Calculated properties

DFT (PBE) predicts that the (110) surface of rock-salt NaCl (Fm-3m) (4.0 Å film) has an IP of 6.49 eV. Experiment gives NaCl (Fm-3m) an ionisation energy of 9 eV. WC predicts that the (11-20) face of WZrC2 (P-6m2) (7.6 Å film) has a computed band gap of 0.00 eV. DFT (PBE) gives the (100) face of SnCuAg2 (P21/m) (9.8 Å film) (remark: doubtful: it includes the strain energy of another functional's geometry) a surface energy per unit area of 0.73 J m-2. PET-OMAD-S (machine-learned potential) gives ordered In0.5Ga0.25Al0.25Sb (Cm) a mean atomic volume of 31.7 Å3/atom. PBE+D3(BJ) predicts that a two-dimensional crystal of ordered SnS1.5Se0.5 (Pm) (2 layers) has an average nearest-neighbor distance of 2.607 Å, a vertical height h between the lowest and highest atoms of 9.002 Å and a mean layer spacing of 5.892 Å. DFT-LDA gives the (010) face of CdSn2SeTe2 (P21/m) (6.6 Å film) (remark: doubtful: it includes the strain energy of another functional's geometry) a surface energy per unit area of 0.46 J m-2. DFT (PBE) gives P_Si (site 4 of 7) in Ge5Si7 (P3m1) (1 in 21) a substitution energy E_sub of 0.45 eV. MS2 gives SnSiO4 (P321) a computed band gap of 2.54 eV. vdW-DF2 predicts that the (110) face of rock-salt titanium(IV) carbide (12.3 Å film) has a work function φ of 4.00 eV. In the lab, it shows a work function of 3.7 eV ((110) face). SevenNet-0 (machine-learned potential) gives Al12P9Sb2As (Cm) an arithmetic mean of the Voigt and Reuss shear moduli of 31.44 GPa, a Young's modulus (Voigt–Reuss–Hill average) of 83.17 GPa, a maximum phonon frequency at Γ (simulation cell) of 418.5 1/cm, a mixing energy relative to Al4P3As and Al4P3Sb in the R3m structure of -2.239 meV/atom, a Hill-averaged Poisson ratio of 0.323 and a Vickers hardness (empirical model) of 4.748 GPa. DFT (PBE) predicts that the (001) face of orthorhombic platinum monosilicide (6.0 Å film) has an average nearest-neighbor distance of 2.426 Å, a slab thickness d between the centres of the outermost atoms of 4.904 Å and a minimum atomic pair distance r_min of 2.405 Å. HSE06 hybrid DFT predicts that LiSbTe2 (P-3m1) has a computed band gap of 0.92 eV. DFT (PBEsol) predicts that the (100) surface of Ag2CuSb (Pmn21) (9.2 Å film) has an average nearest-neighbor distance of 2.703 Å, a slab thickness d between the centres of the outermost atoms of 7.037 Å and a minimum atomic pair distance r_min of 2.629 Å. MS2 predicts that the (100) face of SnNiAg2 (P4/nmm) (8.4 Å film) has an average DOS within approximately ±0.2 eV of the Fermi level of 0.442 states/eV per atom. PET-OMAD-S (machine-learned potential) gives ordered LiMg0.5Zn0.5Ag2 (R-3m) a min. optical phonon freq. at Γ (imag. as negative) of 55.95 1/cm. DFT (PBEsol) predicts that Va_Ge^{0} (next to 3 Ge and 1 Sn) in ordered Sn0.25Ge0.75 (R3m) (28-atom cell, Ge-rich) has a defect formation enthalpy ΔHf of 1.50 eV.